Calculated properties

Compound	Symmetry	System	Theory	Maximum change in position of a host atom [angstrom]
MgCd₂Hg₂S₅	Imm2	neutral sulfur self-interstitial (Sᵢ), supercell of 30 atoms	r2SCAN	0.867
VGeO₄	I4̄	neutral vanadium self-interstitial, supercell of 30 atoms	r2SCAN	0.589